Calculated properties

formula, space group, system, theory, remark, result
polar orthorhombic (Pca21) HfO2 with C on 1.56% of the anion sites and compensating vacancies on 1.56% of the O sites, -, "stress-free, Hf32CO62 cell, single domain, axis 1 the long one and 3 along the polarization as counted from fluorite", r²SCAN, not checked against measurements, "piezoelectric constant d33 -0.9 pm/V; piezoelectric constant d31 -3.7 pm/V; piezoelectric constant d32 -1.4 pm/V; piezoelectric constant d15 -2.7 pm/V; piezoelectric constant d24 7.8 pm/V; piezoelectric constant d33,f of a clamped film (along c) -2.33 pm/V"
C replacing Si at the coincidence-lattice interface between Si-terminated NiSi2(111) and Ta-terminated TaN(0001) in the WC structure, -, "on the most strongly compressed Si site, 0.88 nm²/solute, 7:12 matched surface cells, rotated 10.9°, TaN strained by -1%/-1%", r²SCAN, "not checked against measurements; an idealized interface, with no sites tried inside the TaN", "segregation energy from its most stable form, off the lattice sites beside an empty Si site, in bulk NiSi2 (negative if bound) -0.97 eV"
terminal O atom attached to only one Hf near the a-HfO2/monolayer WSe2 heterointerface, -, "1.3 Å into the amorphous HfO2 from interface 1, Fermi level at the VBM of monolayer WSe2, against H2 molecules", HSE06+D3(BJ), one site in one model; includes a wider rearrangement of the stack; not checked against measurements, formation energy from the H-passivated site (charge +1) 2.81 eV
CH3CH2O adsorbed on Mo(110) precovered with 1.7 PhEt per nm², -, "1.75 nm² cell, PhEt: ethylbenzene", RPBE//rev-vdW-DF2, the same calculation in rev-vdW-DF2 missed its lab check on clean surfaces; the search may have missed a lower arrangement of the layer, "formation energy (against CH4(g), H2O(g) and H2(g)) 1.32 eV"
amorphous In-Ga-Zn oxide (In:Ga:Zn = 2:1:2), -, "O atom (bonded to 2 In and 2 Zn; to 1 In and 2 Zn without the defect; 2.98 Å from the defect) at an O vacancy (charge +2; the missing O was bonded to 1 In and 3 Zn; nearest metals Zn at 1.9 Å, Zn at 2.4 Å, Zn at 2.4 Å, In at 2.6 Å and Zn at 3.1 Å)", HSE06 on r2SCAN geometries, such values missed their lab check; a learned potential made the glass, quadrupole coupling C_Q of ¹⁷O -2.51 MHz
pristine (0001) facet of Ti, -, "ordered monolayer of the thiol C18H38S (R-SH → RS* + ½ H2, R = octadecyl), packing density 5.39 molecules/nm², 2 per supercell", rev-vdW-DF2, not checked against measurements; r2SCAN+rVV10's magnetism here may be an artefact, work function of the uncoated surface 4.56 eV
4H-SiC, No. 186, "complex formed by an Al-for-Si substitution and a Mg-for-Si substitution, 4H polytype, charge -1, spin 1, on the hexagonal site of Si and the quasi-cubic site of Si, about Cs symmetry, nucleus: Si with 4 C at 1.85 to 1.89 Å, 3.84 Å from the atom with the most spin, mean of 2 alike", DD-PBE0 on HSE06 geometries, the isotropic part lacks core polarization, isotropic ²⁹Si hyperfine coupling a 12.3 MHz; axial ²⁹Si hyperfine coupling b (A∥ = a + 2b) -0.53 MHz
amorphous Ga-Zn-O with Ga:Zn = 2:1, -, "Ga atom (bonded to 5 O; 3.31 Å from the defect) at an O vacancy holding one H (charge -1; as H on metal; the missing O was bonded to 3 Ga; nearest metals Ga at 1.7 Å, Ga at 1.8 Å, Ga at 2.2 Å, Zn at 2.9 Å and Ga at 3.1 Å)", HSE06 on r2SCAN geometries, such values missed their lab check; a learned potential made the glass; metals trap two of the electrons, quadrupole coupling C_Q of ⁷¹Ga 10.4 MHz
amorphous 2:3:1 indium-gallium-zinc oxide, -, "O atom (bonded to 2 In and 1 Ga; to 2 In and 2 Ga without the defect; 2.44 Å from the defect) at an O vacancy holding two H (charge 0; as two H on metals; the missing O was bonded to 2 In and 2 Ga; nearest metals Ga at 2.2 Å, In at 2.3 Å, In at 2.4 Å, Ga at 2.5 Å and In at 3.4 Å)", r²SCAN, not checked against measurements; a learned potential made the glass; with the core hole its sign may differ, initial-state O 1s binding-energy shift (relative to its element's mean in the defect-free film) 0.20 eV; initial-state O 1s binding-energy shift (relative to the same atom without the defect) -0.27 eV
O2 molecule at an interstitial site in amorphous InGaZnO with an In:Ga:Zn ratio of 4:2:3, -, "at a site beside a void where it rests at charge 0 as a triplet O2 molecule, with O bonded to Zn at 2.32 Å, Zn at 2.37 Å, and O bonded to Zn at 2.23 Å", HSE06 (relaxed in HSE06), "a learned potential made the glass; not checked against measurements, and a related check on crystals missed; one site in one model; includes a lasting rearrangement of the glass", transition level below conduction band (-1/-2) 0.27 eV
amorphous In-Ga-Zn oxide (In:Ga:Zn = 1:4:1), -, "O atom (bonded to 3 Ga at 1.88 to 1.95 Å), defect-free, quenched sample 3", HSE06 on r2SCAN geometries, such values missed their lab check; a learned potential made the glass, quadrupole coupling C_Q of ¹⁷O 4.65 MHz
"HfO2 in the monoclinic P21/c phase, anion-doped with Se on 3.12% of anion sites", -, "relaxed lattice, Hf32O62Se2 simulation cell", HSE06, not checked against measurements, shortest edge of the pseudocubic cell 5.160 Å; middle edge of the pseudocubic cell 5.248 Å; longest edge of the pseudocubic cell 5.268 Å